Simulation summary

Compound, Space group, Case, Method, E_vac − E_CBM [eV]
rhombohedral Sn₂PtSe₆, R3̄, "2D sheet, 2-layer-thick film", rev-vdW-DF2, 4.95
rhombohedral KCuCl₂ (112̄0), R3̄m, film thickness 9.7 Å, r²SCAN, 1.88
orthorhombic Ca₂VO₄ (010), Pbam, film thickness 9.2 Å, r²SCAN, 1.76
Ge2O3, -, sheet, DFT-LDA, 2.36
orthorhombic strontium trisulfide (100), Aea2, film thickness 6.7 Å, rSCAN, 3.47
tetragonal Sr₂TeH₂ (100), I4/mmm, film thickness 8.2 Å, HSE, 1.59
hexagonal In₂AlAs₃ (101̄0), P6₃mc, film thickness 3.6 Å, HISS, 3.21
tetragonal BaLaFeO₄ (100), I4mm, film thickness 3.8 Å, r²SCAN, 2.50
K2CN2, C2/m, "(100) surface, 10.9 Å film", HISS, 0.95
Na2TlAs, P21/m, "(010) surface, 4.5 Å film", r2SCAN+D4, 2.14
Cs₂Ga₂As₂O, -, "(110)-oriented slab, around 8 Å in thickness, indices relative to the ordered structure's axes, outermost Cs exchanged for Tl", r²SCAN, 2.97
monoclinic ScWN₃ (001), P2₁/m, film thickness 7.5 Å, HLE16, 4.91
rhombohedral CsLi₂BiBr₆ (112̄0), R3̄, film thickness 6.9 Å, HSE, 3.32
trigonal KCaSbI₆ (112̄0), P312, film thickness 7.8 Å, GGA-PBEsol, 3.87
rhombohedral MgTi₃O₆ (112̄0), R3̄, film thickness 10.3 Å, r²SCAN, 3.82
orthorhombic CsCNSe (010), Pnma, film thickness 15.9 Å, WC, 1.10